Calculated properties

SrBaNF (#160) by HSE => calculated band gap 2.82 eV
ordered InAs$_{0.8}$Sb$_{0.2}$ (#160), uniaxial strain ∥ [11-20]: +1.5% by r2SCANh => calculated band gap 0.00 eV
Zn$_2$BeTe$_3$ (#44) by optB88-vdW => calculated band gap 1.66 eV
In$_2$B$_3$P$_5$ (#44), in the Ga$_2$B$_3$P$_5$ lattice by HSE => calculated band gap 0.00 eV